DFT results

According to r2SCAN ΔSCF on r2SCAN+rVV10 geometries, a surface Zn atom (bonded to 4 O; 1.3 Å below the adsorbate-free surface's top heavy atom; one of 3 alike) beside intact adsorbed SiHCl3 on hydroxylated wurtzite ZnO(0001) with a bridging OH density of 5.6 × 10¹⁴ cm⁻² (at a coverage of 0.92/nm²) (remark: its lab check passed, but had no case like this; the slab has an unscreened polarization field; the slab's own field lowers the top's lines by roughly 0.2 eV against the substrate's; at best metastable, as a reacted form is lower; a bond of the surface opens) has a Zn 2p3/2 binding energy shift relative to the substrate peak of 0.63 eV and an initial-state term of ΔE_B(Zn 2p3/2) relative to the substrate line of 0.42 eV. According to PBE0-D3(BJ)//ωB97X-D3(BJ), the gas-phase dissociative electron attachment e⁻ + Y(vinyl)3 → Y(vinyl)2⁻ + C2H3 (remark: not checked against measurements) has a thermochemical threshold E_th(0 K) of 2.76 eV. At the HSE level, Ag substituting for Y (Ag_Y) in YAl3N4 in Cm (ordered alloy, elemental reference states for all atomic chemical potentials) (remark: a hybrid suits this metal reservoir poorly; not checked against measurements) shows a formation energy for E_F in the middle of the band gap of 6.14 eV, a q minimizing the formation energy E_f(q) at E_F = E_g/2 above the VBM of -1 e, a defect formation energy ΔH_D,q (q = +2, E_F = E_V) of 4.54 eV, a defect formation energy ΔH_D,q (q = 0, E_F = E_V) of 6.59 eV, a defect formation energy ΔH_D,q (q = -1, E_F = E_V) of 8.01 eV and a defect formation energy ΔH_D,q (q = -2, E_F = E_V) of 10.12 eV. At the r²SCAN level, an In atom (bonded to 4 O; to 5 O without the defect; 3.06 Å from the defect) at an O vacancy holding two H (charge +2; as one H on metal and a hydroxyl; the missing O was bonded to 4 In; nearest metals In at 2.2 Å, In at 2.2 Å, In at 2.5 Å, Zn at 3.0 Å and In at 3.1 Å) in amorphous oxide with a metal composition of In:Ga:Zn = 2:1:3 (remark: such values missed their lab check, which had only other elements; a learned potential made the glass; includes a lasting rearrangement of the glass) shows a ¹¹⁵In quadrupolar coupling constant C_Q of 345 MHz and a η (EFG) of 0.86. According to TASK, vacant Ga site near the interface of pseudomorphic Al0.5Ga0.5N on GaN(0001) (4.2 Å into the GaN from interface 2 (N-face (000-1) GaN against Al0.5Ga0.5N), site bonded to 4 N) (remark: one site in one model; the same calculation in HSE06 missed its lab check) has a 0/-1 trap level above the GaN valence band edge of 0.87 eV, a -1/-2 trap level above the GaN valence band edge of 1.31 eV and a -2/-3 trap level above the GaN valence band edge of 1.75 eV. According to ωB97X-D3(BJ), the gas-phase protolysis InH2Cl + H2 → InH3 + HCl has a reacting In-Cl bond length in reactant 1 of 2.33 Å, a Mayer bond order of the reacting In-Cl bond in the first reactant of 0.96, a net charge on the In atom in reactant 1 by Hirshfeld partitioning of 0.55 e, a hydrogen-hydrogen internuclear separation in the reacting bond of the second reactant of 0.76 Å and a Mayer bond order for the H-H bond of the second reactant that undergoes reaction of 1.00. According to transition-state theory on ωB97M-V//r2SCAN+rVV10, the reaction O-AlMe(OiPr)* + O3 → O-AlMe(OCMe2-OOOH)* (oxidant's insertion; following O-H* + AlMe2(OiPr) → O-AlMe(OiPr)* + CH4; the grafted Al is bonded to one O and one OH of the surface) on hydroxyl-terminated α-Al2O3(0001), 15.3 bridging OH per nm² (1.37 nm² slab cell) (remark: not checked against measurements; a barrierless path may exist; a higher saddle may lie on the way; a lower path may exist; a spin crossing wasn't calculated; an electron probably moves on adsorption; its electronic state is in doubt; one determinant describes ozone poorly; the surface has already gained unpaired spins) has a log₁₀ of the first-order rate constant for reaction from the adsorbed state, in s⁻¹, at 100 °C of -3.6, a log₁₀ of the first-order rate constant for reaction from the adsorbed state, in s⁻¹, at 200 °C of -0.1, a log₁₀ of the first-order rate constant for reaction from the adsorbed state, in s⁻¹, at 300 °C of 2.1 and a log₁₀ of the first-order rate constant for reaction from the adsorbed state, in s⁻¹, at 400 °C of 3.7. At the BEEF-vdW on rescaled rev-vdW-DF2 geometries level, penetration of atomic nitrogen into the silicon-terminated (112) surface of tetragonal-phase WSi2 (1.2 N atoms/nm², from the lowest-energy site within 2.15 Å below the surface to the lowest-energy site at a depth of 2.15–4.3 Å) (remark: not checked against measurements; not the effective barrier, as the route passes a lower minimum that would trap the atom) shows an E_TS − E_IS without zero-point energy of 1.26 eV. According to harmonic transition-state theory on optB88-vdW//rev-vdW-DF2, the surface reaction SiH2F_ads → SiHF_ads + H_ads on single-crystal Ir(100) (remark: the same calculation in rev-vdW-DF2 missed its lab check on barriers; no saddle, as the path falls straight to the products; a reactant or product has no intact minimum) has a log10 of the reverse rate constant in s⁻¹ at 300 °C, per site at unit coverages of 1.8. At the PBEsol ΔSCF on r2SCAN+rVV10 geometries level, a C atom (bonded to 3 H and C; C-C 1.47 Å) of intact adsorbed acetylacetone (enol) on AlN(0001), with three F for every four top Al atoms (coverage 1.00 per nm²) (remark: not checked against measurements; the slab has an unscreened polarization field; a bond of the surface opens) shows a carbon 1s core-electron binding energy shift (ΔCEBE) relative to the C site bonded to 3 H and one C in gaseous H(acac), 1.50 Å from its non-hydrogen neighbor of -0.30 eV. At the HSE06 on r2SCAN geometries level, an O atom (bonded to 2 In and 2 Zn; to 2 In and 1 Zn without the defect; 2.61 Å from the defect) at an O vacancy (charge 0; the missing O was bonded to 2 In and 2 Zn; nearest metals Zn at 1.5 Å, In at 1.9 Å, In at 2.3 Å, Zn at 2.3 Å and Zn at 3.5 Å) in amorphous oxide with a metal composition of In:Ga:Zn = 3:1:1 (remark: such values missed their lab check; a learned potential made the glass; it may ionize in a larger cell) shows a ¹⁷O quadrupolar coupling constant C_Q of 3.48 MHz. At the ωB97M-V//r2SCAN+rVV10 level, the reaction NH3(g) → NH2* + H* (dissociative adsorption) at two top atoms that face each other across a trough (bare Si and bare Si) on otherwise H-covered Si(110) (1.25 nm² cell) (remark: r2SCAN+rVV10 missed its lab check on barriers) shows a barrier height referenced to the adsorbed state of 0.35 eV, an E_TS relative to separated reactants of -1.52 eV and an E_a,rev of 1.35 eV. According to HSE, a near-interfacial V_Si center in a Si2N2O-on-Si(001) stack (depth 2.3 Å in Si (interface 1), site coordinated by 4 Si) (remark: one site in one model; shallow levels aren't counted; a nearby site is lower; a lower state of another sort isn't counted; includes a wider rearrangement of the stack) has an energetically favored charge state with E_F at the VBM of silicon of 2 e and an equilibrium defect charge for the Fermi level at E_C of Si of 0.00 e. According to LAK on r2SCAN geometries, an O atom (bonded to 4 Zn; 2.93 Å from the defect) at interstitial H (charge -1; as H on metal; nearest metals Zn at 1.7 Å, Zn at 1.8 Å, Zn at 2.7 Å, Zn at 3.0 Å and Zn at 3.3 Å) in a-GaZnO (Ga:Zn = 1:2) (remark: such values missed their lab check; a learned potential made the glass; usually not the lowest form at this charge; includes a lasting rearrangement of the glass) has a ¹⁷O quadrupolar coupling constant C_Q of 1.76 MHz. At the HSE06 ΔSCF on r2SCAN+rVV10 geometries level, a C atom (in C8H24N4Ta; bonded to 3 H and N; C-N 1.45 Å; one of 2 alike) of the adsorbed product of the step Ta(NMe2)5 → Ta(NMe2)4* + NMe2* on bare anatase TiO2(101) (coverage 0.86 per nm²) (remark: its lab check passed, but had no case like this; the product may have lower forms) shows a BE(C 1s) relative to E_vac of the surface prior to adsorption (single-line experimental calibration) of 291.55 eV. According to r2SCAN+rVV10, the reaction Si-O + HCl → Si-Cl + H-O of one molecule with one Si-O bond in low-density amorphous SiO2 (one bond chosen as representative, 1.63 Å long, coordination 4 O at the attacked Si and 2 Si at the leaving O, angle at that O 127°) (remark: this method missed its lab check on reaction energies; the glass is a bond-switching model) has an overall reaction energy from the free gas molecule and guest-free glass to the product (negative if downhill) of 1.10 eV. According to HSE06 ΔSCF on r2SCAN geometries, a Hf–N defect pair (Hf_Al–N_O) in rhombohedral LAO in R-3c (charge +2, atom: Hf with 5 O at 2.01 to 2.03 Å and 1 N at 2.13 Å, part of the defect) (remark: such values missed their lab check, which had only other elements; the frozen core may make Hf's shifts 10 to 20% too large) has a ΔE_B(Hf 4f) relative to Hf_Al (q = +1) of 0.23 eV. According to HSE06 ΔSCF on r2SCAN geometries, an In atom (with a share of the trapped electrons; neighbours O at 2.08, 2.13 and 2.18 Å; nearest metal In at 2.92 Å; 1.67 Å from the defect) at an O vacancy (charge 0; the missing O was bonded to 4 In; nearest metals In at 1.7 Å, In at 2.1 Å, In at 2.1 Å, In at 2.3 Å and Ga at 3.3 Å) in amorphous oxide with a metal composition of In:Ga:Zn = 3:2:1 (remark: not checked against measurements; a learned potential made the glass) has an In 3d core-level shift (CLS) from the mean In binding energy in the pristine film of -0.38 eV. At the r²SCAN level, interphase-boundary diffusion of O along coincidence-matched Cu(111)/β-Si3N4(0001) (commensurate 9:1 interface supercell, rotated 0°, Si3N4 strained -0.3%/-0.3%) (remark: this method missed its lab check; an idealized interface) shows a segregation energy relative to the most stable site in bulk Cu (negative = favourable) of -2.95 eV. According to GGA-PBEsol, the band of the bend of OH bonded to two Hf (the higher in wavenumber of 2 such; 2 modes per cell) at the reacting site before the step O-H* + MoOCl4 → O-MoOCl3* + HCl on HfO2(-111) (monoclinic, hydroxylated, terminal OH 2.3/nm², bridging OH 2.3/nm²) (lateral cell size 1.3 nm²) (remark: not checked against measurements; other bonds also changed, which the equation doesn't show; rough, from few k-points) has an integrated IR absorption intensity per cell, summed over both in-plane polarisations of 220 km/mol. According to ωB97M-V with measured sublimation enthalpies, the reaction WH2Cp2(g) + 2 NH3(g) → W(s) + 4 C2H4(g) + 2 HCN(g) (remark: this method missed its lab check) has a heat of reaction at 298 K (ΔH) of 2.99 eV. At the RPBE ΔSCF on r2SCAN+rVV10 geometries level, a surface Pt atom (bonded to H and 9 Pt; level with the adsorbate-free surface's top heavy atom; one of 3 alike) beside the adsorbed product of the step Et* → CH2=CH2* + H* (earlier: Et is adsorbed alone) on adsorbate-free Pt (111) facet (at a coverage of 0.94/nm²) (remark: the program warned about the relaxation's electronic state; the product may have lower forms) shows a Pt 4f7/2 BE (vs. E_F, one-point calibration to experiment) of 70.84 eV and a Pt 4f7/2 binding energy shift relative to the substrate peak of -0.22 eV. At the r2SCAN on r2SCAN+rVV10 geometries level, a vacuum-separated Hf0.5Zr0.5O2 (001) slab containing 6 cation layers and constructed from the monoclinic structure (space group P21/c) (2×1 cell with Hf and Zr in alternating planes, unpassivated surfaces, 2 Sc replacing Hf and 1 O vacancy per 53-Å² cell, dopants in cation layer 2 counted from the side with the lower vacuum level before doping) (remark: the same calculation in r2SCAN+rVV10 missed its lab check) shows an energy of segregation from the centre of the film (negative if favourable) of -0.117 eV per Sc. At the r2SCAN+rVV10 level, a single Ru adatom on two layers of pseudomorphic Rh on Cu(111) (remark: a lower site may have been missed; probably depends on the cell's size; functionals disagree on its spin; the slab's magnetism may be an artefact; the added element's arrangement is assumed) shows a nearest-neighbor Rh distance at the saddle point of the minimum-barrier hop of 2.42 Å, a height h at the TS of the most favorable hop, above the top atom of the clean surface of 1.52 Å, a net Bader charge at the saddle point of the lowest-energy hopping path of 0.28 e and an abs(μ_spin) on the adatom (Hirshfeld, easiest-hop saddle) of 2.38 Bohr magnetons.